Simulation summary

When MgPd2In (P4/mmm) is calculated with HSE06, the near-Fermi-level density of states (DOS, window half-width ≈ 0.4 eV) is 0.265 states/eV per atom. When a neutral Zn antisite on the Ge site (ZnGe) in Mn6ZnGeN2 (P4/mmm) (40-atom supercell) is calculated with r2SCAN+rVV10, the near-Fermi-level density of states (DOS, window half-width ≈ 0.4 eV) is 0.493 states/eV per atom, the spin polarization ratio near the Fermi energy is -52.51 %, the net spin magnetisation per cell is 82.22 Bohr magnetons and the max. atomic spin moment m_s is 3.283 Bohr magnetons. When Ti3Ir2Ga3 (P-62m) is calculated with HSE06, the near-Fermi-level density of states (DOS, window half-width ≈ 0.4 eV) is 0.255 states/eV per atom. We ran r2SCAN+rVV10 on Y2FeIrGa4 (Amm2) (remark: not the ground state) and found that its near-Fermi-level density of states (DOS, window half-width ≈ 0.4 eV) is 0.516 states/eV per atom, its spin polarization ratio near the Fermi energy is -23.18 % and its max. atomic spin moment m_s is 2.683 Bohr magnetons. We ran mBEEF on a neutral Ta antisite on the vanadium site (Ta(V)) (site 1 of 2) in TiTaV2O6 (R3) (40-atom supercell) (remark: doubtful) and found that its near-Fermi-level density of states (DOS, window half-width ≈ 0.4 eV) is 0.273 states/eV per atom, its spin polarization ratio near the Fermi energy is -49.75 %, its net spin magnetisation per cell is 14 Bohr magnetons and its max. atomic spin moment m_s is 2.400 Bohr magnetons. When Ag2NiAlTe4 (C2) is calculated with LDA, the near-Fermi-level density of states (DOS, window half-width ≈ 0.4 eV) is 0.653 states/eV per atom. We ran PBEsol on Pd substituting for Ni (next to 2 Fe, 2 Mn and 8 Ni) in MnFeNi6 (P4/mmm) (1 in 24) and found that its near-Fermi-level density of states (DOS, window half-width ≈ 0.4 eV) is 0.857 states/eV per atom, its spin polarization ratio near the Fermi energy is -16.80 %, its net spin magnetisation per cell is 38.86 Bohr magnetons and its max. atomic spin moment m_s is 3.263 Bohr magnetons. We ran r2SCAN on a neutral missing O atom (VO) (site 1 of 3) in NaSrTa2O6 (Cmmm) (30-atom supercell) and found that its near-Fermi-level density of states (DOS, window half-width ≈ 0.4 eV) is 0.204 states/eV per atom. We ran PBEsol on Co on the vanadium site (Co(V)) in L10 VRh (site fraction 1/16) and found that its near-Fermi-level density of states (DOS, window half-width ≈ 0.4 eV) is 1.046 states/eV per atom, its spin polarization ratio near the Fermi energy is 1.14 % and its max. atomic spin moment m_s is 0.500 Bohr magnetons. When HfTe4 (P4/mcc) is calculated with optB88-vdW, the near-Fermi-level density of states (DOS, window half-width ≈ 0.4 eV) is 0.267 states/eV per atom. We ran r2SCAN-L on Sc3SnN2 (P63/mmc) and found that its near-Fermi-level density of states (DOS, window half-width ≈ 0.4 eV) is 0.262 states/eV per atom. When Pd5Pt3Te12 (Pm) is calculated with r2SCAN, the near-Fermi-level density of states (DOS, window half-width ≈ 0.4 eV) is 0.370 states/eV per atom. We ran r2SCAN on Au on the Pd site (AuPd) (next to 4 Cu, 4 Mg and 6 Pd) in Mg4Pd5Cu (P4/mmm) (site fraction 1/20) and found that its near-Fermi-level density of states (DOS, window half-width ≈ 0.4 eV) is 0.291 states/eV per atom. We ran rSCAN on NiPdGe (P-62m) and found that its near-Fermi-level density of states (DOS, window half-width ≈ 0.4 eV) is 0.410 states/eV per atom. When Sr5Ag3 (Fmmm) is calculated with HSE06, the near-Fermi-level density of states (DOS, window half-width ≈ 0.4 eV) is 0.603 states/eV per atom. When Cd substituting for Sn (site 1 of 2) in Pd12AgSn3 (P4/mmm) (1 in 6) is calculated with r2SCAN+SOC, the near-Fermi-level density of states (DOS, window half-width ≈ 0.4 eV) is 0.697 states/eV per atom. When CdPb3S4 (Pm-3m) is calculated with r2SCAN, the near-Fermi-level density of states (DOS, window half-width ≈ 0.4 eV) is 0.085 states/eV per atom. When a neutral missing O atom (VO) (site 3 of 4) in LaTi2AlO6 (Pmc21) (40-atom supercell) is calculated with BEEF-vdW, the near-Fermi-level density of states (DOS, window half-width ≈ 0.4 eV) is 0.504 states/eV per atom. We ran HSE06 on Sc4Co6InGa (P-3m1) (remark: doubtful: it relaxed to a cell whose proportions differ from the given one's by over 8%) and found that its near-Fermi-level density of states (DOS, window half-width ≈ 0.4 eV) is 0.440 states/eV per atom, its spin polarization ratio near the Fermi energy is -26.45 %, its max. atomic spin moment m_s is 1.979 Bohr magnetons and its formation energy referenced to the P63/mmc phases of Sc2Co3Ga and Sc2Co3In is -214.0 meV/atom. When VNiGa (I4mm) is calculated with r2SCAN+rVV10, the near-Fermi-level density of states (DOS, window half-width ≈ 0.4 eV) is 0.680 states/eV per atom. When Pb on the Sn site (PbSn) (site 3 of 3) in ordered Sn0.25Si0.75 (Pm) (site fraction 1/6) is calculated with r2SCAN+SOC, the near-Fermi-level density of states (DOS, window half-width ≈ 0.4 eV) is 0.131 states/eV per atom. We ran r2SCAN+SOC on LaRh6Sn4 (P-6m2) and found that its near-Fermi-level density of states (DOS, window half-width ≈ 0.4 eV) is 0.462 states/eV per atom. When Ti on the W site (TiW) in CrWN2 (Cm) (site fraction 1/8) is calculated with PBEsol, the near-Fermi-level density of states (DOS, window half-width ≈ 0.4 eV) is 0.421 states/eV per atom, the net spin magnetisation per cell is 0.003 Bohr magnetons and the max. atomic spin moment m_s is 2.055 Bohr magnetons. When a neutral missing Cu atom (VCu) (6-fold site) in Y3Cu7Zn2 (C2/m) (36-atom supercell) is calculated with HSE06, the near-Fermi-level density of states (DOS, window half-width ≈ 0.4 eV) is 0.461 states/eV per atom. We ran r2SCAN+SOC on Zr on the Nb site (ZrNb) (site 1 of 3) in TiNb7 (I4/mmm) (site fraction 1/28) and found that its near-Fermi-level density of states (DOS, window half-width ≈ 0.4 eV) is 1.475 states/eV per atom. When La2Y3ScTe6 (P-1) is calculated with HSE12s, the near-Fermi-level density of states (DOS, window half-width ≈ 0.4 eV) is 0.555 states/eV per atom. When V substituting for W (6-fold site) in W2Mo4C5Si (P3m1) (25% V) is calculated with HSE06, the near-Fermi-level density of states (DOS, window half-width ≈ 0.4 eV) is 0.284 states/eV per atom. We ran HSE12 on LaNiGa (P63/mmc) and found that its near-Fermi-level density of states (DOS, window half-width ≈ 0.4 eV) is 0.690 states/eV per atom. We ran HISS on Sc8GeAs5 (I-4) and found that its near-Fermi-level density of states (DOS, window half-width ≈ 0.4 eV) is 0.768 states/eV per atom. When a neutral Ga antisite on the vanadium site (Ga(V)) (site 1 of 4) in V8GaC4 (P-1) (26-atom supercell) is calculated with HSE06, the near-Fermi-level density of states (DOS, window half-width ≈ 0.4 eV) is 0.427 states/eV per atom. When PtIn2 (Fm-3m) is calculated with r2SCAN+rVV10, the near-Fermi-level density of states (DOS, window half-width ≈ 0.4 eV) is 0.362 states/eV per atom. When Al on the Mg site (AlMg) in güggenite (MgCu2O3) (site fraction 1/8) is calculated with r2SCAN+SOC, the near-Fermi-level density of states (DOS, window half-width ≈ 0.4 eV) is 0.398 states/eV per atom.